formula; symmetry; theory; result
LaAgAl2Si; I4mm; r2SCAN; "plasma frequency ωp 3.26 eV; Fermi-surface rms average of vF 4.96 ×10⁵ m/s; resistivity–mean free path product (ρλ) 25.1 ×10⁻¹⁶ Ω m²; smallest principal plasma frequency 2.31 eV; highest plasma frequency ωp in any direction 3.65 eV; product of bulk resistivity and mean free path (ρ0λ) along the optimal axis 21.2 ×10⁻¹⁶ Ω m²"
Al6TiSc; P-6m2; r2SCAN; "plasma frequency ωp 3.74 eV; Fermi-surface rms average of vF 4.97 ×10⁵ m/s; resistivity–mean free path product (ρλ) 18.2 ×10⁻¹⁶ Ω m²; smallest principal plasma frequency 3.18 eV; highest plasma frequency ωp in any direction 3.99 eV; product of bulk resistivity and mean free path (ρ0λ) along the optimal axis 16.4 ×10⁻¹⁶ Ω m²"
Y2AgGe; Amm2; r2SCAN; "plasma frequency ωp 2.53 eV; Fermi-surface rms average of vF 3.77 ×10⁵ m/s; resistivity–mean free path product (ρλ) 30.4 ×10⁻¹⁶ Ω m²; smallest principal plasma frequency 1.83 eV; highest plasma frequency ωp in any direction 3.51 eV; product of bulk resistivity and mean free path (ρ0λ) along the optimal axis 17.4 ×10⁻¹⁶ Ω m²"
CuNi4La2B4; C2/m; r2SCAN; "plasma frequency ωp 2.30 eV; Fermi-surface rms average of vF 2.36 ×10⁵ m/s; resistivity–mean free path product (ρλ) 24.5 ×10⁻¹⁶ Ω m²; smallest principal plasma frequency 1.97 eV; highest plasma frequency ωp in any direction 2.46 eV; product of bulk resistivity and mean free path (ρ0λ) along the optimal axis 21.3 ×10⁻¹⁶ Ω m²"
In6IrRh5; P2/m; r2SCAN; "plasma frequency ωp 4.89 eV; Fermi-surface rms average of vF 6.96 ×10⁵ m/s; resistivity–mean free path product (ρλ) 15.5 ×10⁻¹⁶ Ω m²; smallest principal plasma frequency 4.11 eV; highest plasma frequency ωp in any direction 5.98 eV; product of bulk resistivity and mean free path (ρ0λ) along the optimal axis 9.58 ×10⁻¹⁶ Ω m²"
Mg4CaBa3; P4/mmm; r2SCAN; "plasma frequency ωp 3.54 eV; Fermi-surface rms average of vF 4.93 ×10⁵ m/s; resistivity–mean free path product (ρλ) 20.4 ×10⁻¹⁶ Ω m²; smallest principal plasma frequency 3.07 eV; highest plasma frequency ωp in any direction 3.75 eV; product of bulk resistivity and mean free path (ρ0λ) along the optimal axis 18.0 ×10⁻¹⁶ Ω m²"
AlZnPtNi; F-43m; r2SCAN; "plasma frequency ωp 7.27 eV; Fermi-surface rms average of vF 7.69 ×10⁵ m/s; resistivity–mean free path product (ρλ) 7.44 ×10⁻¹⁶ Ω m²"
Al3RuY3; C2/m; r2SCAN; "plasma frequency ωp 2.69 eV; Fermi-surface rms average of vF 3.13 ×10⁵ m/s; resistivity–mean free path product (ρλ) 24.3 ×10⁻¹⁶ Ω m²; smallest principal plasma frequency 1.62 eV; highest plasma frequency ωp in any direction 3.94 eV; product of bulk resistivity and mean free path (ρ0λ) along the optimal axis 12.4 ×10⁻¹⁶ Ω m²"